DFT results

r²SCAN ΔSCF on r²SCAN+rVV10 geometries predicts that a surface Zn atom (bonded to 3 O, and to N of the adsorbate; 1.1 Å below the adsorbate-free surface's top heavy atom) beside reacted ZrCp(NMe2)3 (split into C9H17N2Zr (on O and Zn) and C2H6N (on Ga)) on bare a-InGaZnO4 surface (adsorbed at an areal density of 0.86/nm²) (remark: its lab check passed, but had no case like this; one small patch, and a learned potential made the glass; other products may be lower) has a Zn 2p3/2 BE shift from the substrate signal of 0.33 eV, an initial-state contribution to the substrate-referenced zinc 2p3/2 binding-energy shift of 0.48 eV and a screening component of the substrate-referenced zinc 2p3/2 binding-energy shift of -0.15 eV.